{"compound": "ScI3", "system": "lutetium replacing scandium in a sheet, site fraction 1/8", "method": "N12-SX", "valence band maximum below the vacuum level [eV]": 6.76}
{"compound": "SiO2", "space_group": "Ibam, #72", "system": "cadmium replacing silicon (site 2 of 2), 16.7% Cd substitution", "method": "vdW-DF2", "total spin magnetic moment of the cell [μ_B]": 2, "maximum atom-resolved spin moment [μ_B]": 0.578}
{"compound": "delafossite CuAlO2", "space_group": "R-3m, #166", "system": "indium replacing copper, site fraction 1/7", "method": "PBEsol", "energy of substitution [eV]": 0.75}
{"compound": "Pd15SeTe16", "space_group": "P-3m1, #164", "method": "HSE06", "near-Fermi-level density of states (DOS, window half-width ≈ 0.4 eV) [states/eV per atom]": 0.444}
{"compound": "hcp Y", "space_group": "P6_3/mmc, #194", "system": "substitutional scandium dopant, site fraction 1/36", "method": "PBEsol", "near-Fermi-level density of states (DOS, window half-width ≈ 0.4 eV) [states/eV per atom]": 1.643}
{"compound": "HfFePtAl(1 1 0) surface", "space_group": "F-43m, #216", "system": "film thickness 8.7 Å", "method": "HSE06", "remark": "doubtful", "work function [eV]": 4.62}
{"compound": "Cs2CaClI3(0 1 0) surface", "space_group": "Immm, #71", "system": "film thickness 9.1 Å", "method": "vdW-DF-C09", "valence band maximum below the vacuum level [eV]": 4.96}
{"compound": "TaWMo6", "space_group": "P4/mmm, #123", "system": "neutral vacancy on the molybdenum sublattice (site 1 of 3), relative to the pure elements, supercell of 32 atoms", "method": "r2SCAN-L", "remark": "doubtful: it includes the strain energy of another functional's geometry", "formation energy [eV]": 3.72}
{"compound": "rock-salt CdSe", "method": "PBEsol", "near-Fermi-level density of states (DOS, window half-width ≈ 0.4 eV) [states/eV per atom]": 0.338}
{"compound": "ScSi(0 0 1) surface", "space_group": "Pnma, #62", "system": "film thickness 7.9 Å", "method": "LDA", "work function [eV]": 4.05}
{"compound": "Sc2Pt9Zn", "space_group": "P4/mmm", "system": "neutral Pt vacancy (site 2 of 4), 24-atom cell", "method": "WC", "near-Fermi-level density of states (DOS, window half-width ≈ 0.4 eV) [states/eV per atom]": 0.663}
{"compound": "Sn2Ge3C(1 0 0) surface", "space_group": "Imm2, #44", "system": "film thickness 9.7 Å", "method": "HSE06", "remark": "doubtful: it includes the strain energy of another functional's geometry", "surface energy γ [J/m^2]": 0.54}
{"compound": "Mn2ZnC", "space_group": "R3m", "method": "MACE-MPA-0 (machine-learned potential)", "heat of formation [eV per atom]": -0.12}
{"compound": "Pd2AgSn", "space_group": "P4/mmm, #123", "system": "gold replacing palladium, site fraction 1/16", "method": "r²SCAN", "remark": "doubtful: it relaxed to a cell whose proportions differ from the given one's by over 8%", "near-Fermi-level density of states (DOS, window half-width ≈ 0.4 eV) [states/eV per atom]": 0.418}
{"compound": "YMnGe", "space_group": "Pnma", "system": "neutral Ge vacancy, 24-atom cell, from the pure elements", "method": "PET-OMat-S (machine-learned potential)", "formation energy [eV]": 3.14}
{"compound": "Ta2Se3", "space_group": "P2_1/m, #11", "method": "GAM", "remark": "doubtful: it includes the strain energy of another functional's geometry", "heat of formation [eV per atom]": -0.21}
{"compound": "Rb2TiCl4Br2(1 0 0) surface", "space_group": "I4/mmm, #139", "system": "film thickness 10.7 Å", "method": "HSE06", "electron affinity (EA) [eV]": 4.35}
{"compound": "BaTiO3", "space_group": "C222_1, #20", "system": "iron replacing titanium (site 1 of 2), site fraction 1/6", "method": "MS0", "calculated HOMO-LUMO gap [eV]": 1.047}
{"compound": "La2InGa(1 1 0) surface", "space_group": "P4/mmm, #123", "system": "film thickness 10.7 Å", "method": "HISS+SOC", "calculated band gap [eV]": 0.00}
{"compound": "Ba2ZnBi2(1 0 0) surface", "space_group": "Cmc2_1, #36", "system": "film thickness 7.3 Å", "method": "PBEsol", "valence band maximum below the vacuum level [eV]": 3.43}
{"compound": "La2Ni2GeAs", "space_group": "P-6m2, #187", "system": "aluminum replacing germanium, site fraction 1/4", "method": "r²SCAN", "cell length a [Å]": 4.158, "lattice parameter c [Å]": 8.426, "average bond length at the dopant site (3 nearest neighbors) [Å]": 2.411, "volumetric strain based on volume per atom [%]": 0.539}
{"compound": "V3Pd2", "space_group": "I4/mmm", "system": "neutral Pd vacancy, 25-atom cell", "method": "HSE06", "near-Fermi-level density of states (DOS, window half-width ≈ 0.4 eV) [states/eV per atom]": 0.636}
{"compound": "Cd3SnTe4", "space_group": "I-42m, #121", "system": "antimony replacing tin, site fraction 1/4", "method": "HSE06", "remark": "doubtful", "calculated largest spacing between adjacent energy levels near the Fermi level [eV]": 0.527}
{"compound": "Sr2Cu2ZnO2Se2(1 0 0) surface", "space_group": "I4/mmm, #139", "system": "film thickness 8.1 Å", "method": "PBEsol", "electron affinity (EA) [eV]": 3.50}